Computed values

formula; system; functional; remark; Bader charge of Zr (ground state) [e]; Bader charge of Zr (with the core hole, counting its charge) [e]
hydroxylated m-ZrO₂(-111) slab with 4.5 bridge-bonded OH per nm² of surface; "surface Zr atom (bonded to 6 O, and to O of the adsorbate; 1.5 Å below the adsorbate-free surface's top heavy atom) beside intact adsorbed BuPO3H2, surface concentration Γ = 0.75 nm⁻²"; r²SCAN on r²SCAN+rVV10 geometries; at best metastable, as a reacted form is lower; 2.69; 2.76